Simulation summary

- polar orthorhombic HfO2 (space group Pca2_1), Y-H pair (Y(Hf)–H(i)), charge 0, C1 symmetry, local vibrational mode: the 2nd highest of 2, a bend or wag of H across its bond to O: r²SCAN wave number within the harmonic approximation 967 cm^-1, harmonic LVM frequency with one ¹⁶O located 0.97 Å from the defect H replaced by ¹⁸O 964 cm^-1